{"compound": "second transition state in the aqueous oxidation of the Ge-Si bond of GeH(SiH3)(OH)-SiH3 (a cluster model of SiGe) by HO2⁻", "system": "3 further explicit waters, etchant at 1 mol/L, multistep oxidation; at this point: Ge-O forms, Ge-Si breaks and O-O breaks", "method": "ωB97M-V/SMD//B3LYP-D4", "WBI(Ge–Si_leaving)": 0.38, "net atomic charge of the germanium centre from intrinsic atomic orbitals [e]": 0.27, "IAO-derived partial atomic charge on the Si being displaced [e]": 0.84, "Wiberg bond order of the Ge–O bond being formed": 0.18}
{"compound": "GeF3–SiH3 in aqueous solution", "system": "starting species, no attack yet on the dash-marked bond", "method": "ωB97M-V/SMD//B3LYP-D4", "WBI(Ge–Si_leaving)": 0.89, "net atomic charge of the germanium centre from intrinsic atomic orbitals [e]": 1.50, "IAO-derived partial atomic charge on the Si being displaced [e]": 0.50, "E_HOMO [eV]": -11.655, "LUMO energy (may be a diffuse state) [eV]": 0.528}
{"compound": "GeH2(SiH3)–SiH3 in aqueous solution", "system": "starting species, no attack yet on the dash-marked bond", "method": "ωB97M-V/SMD//B3LYP-D4", "WBI(Ge–Si_leaving)": 1, "net atomic charge of the germanium centre from intrinsic atomic orbitals [e]": 0.05, "IAO-derived partial atomic charge on the Si being displaced [e]": 0.44, "E_HOMO [eV]": -9.633, "LUMO energy (may be a diffuse state) [eV]": 1.108}
{"compound": "first intermediate in the aqueous oxidation of the Ge-Si bond of Ge(OSiH3)(SiH3)2-SiH3 (a cluster model of SiGe under its native oxide) by H2O2", "system": "3 further explicit waters, etchant at 1 mol/L, multistep oxidation; at this point: with the bond whole", "method": "ωB97M-V/SMD//B3LYP-D4", "WBI(Ge–Si_leaving)": 0.44, "net atomic charge of the germanium centre from intrinsic atomic orbitals [e]": 0.07, "IAO-derived partial atomic charge on the Si being displaced [e]": 0.83}
{"compound": "Ge(OSiH3)3–SiH3 in aqueous solution", "system": "starting species, no attack yet on the dash-marked bond", "method": "ωB97M-V/SMD//B3LYP-D4", "WBI(Ge–Si_leaving)": 0.91, "net atomic charge of the germanium centre from intrinsic atomic orbitals [e]": 1.32, "IAO-derived partial atomic charge on the Si being displaced [e]": 0.48, "E_HOMO [eV]": -10.519, "LUMO energy (may be a diffuse state) [eV]": 0.756}
{"compound": "aqueous GeH2-Si on an edge of a ten-atom cage cut from silicon and capped with H, as on a (100) face, with Si elsewhere", "system": "starting species, no attack yet on the dash-marked bond", "method": "ωB97M-V/SMD//B3LYP-D4", "WBI(Ge–Si_leaving)": 0.99, "net atomic charge of the germanium centre from intrinsic atomic orbitals [e]": 0.10, "IAO-derived partial atomic charge on the Si being displaced [e]": 0.07, "E_HOMO [eV]": -9.347, "LUMO energy (may be a diffuse state) [eV]": 0.428}
{"compound": "first intermediate in the aqueous cleavage of the Ge-Si bond of Ge(OH)3-SiH3 (a cluster model of SiGe) by water", "system": "3 further explicit waters, in pure water, associative path; at this point: adduct", "method": "ωB97M-V/SMD//B3LYP-D4", "WBI(Ge–Si_leaving)": 0.90, "net atomic charge of the germanium centre from intrinsic atomic orbitals [e]": 1.31, "IAO-derived partial atomic charge on the Si being displaced [e]": 0.39}
{"compound": "second intermediate in the aqueous oxidation of the Ge-Si bond of Ge(OSiH3)(SiH3)2-SiH3 (a cluster model of SiGe under its native oxide) by HO2⁻", "system": "3 further explicit waters, etchant at 1 mol/L, multistep oxidation; at this point: with the bond whole", "method": "ωB97M-V/SMD//B3LYP-D4", "WBI(Ge–Si_leaving)": 0.42, "net atomic charge of the germanium centre from intrinsic atomic orbitals [e]": 0.07, "IAO-derived partial atomic charge on the Si being displaced [e]": 0.83}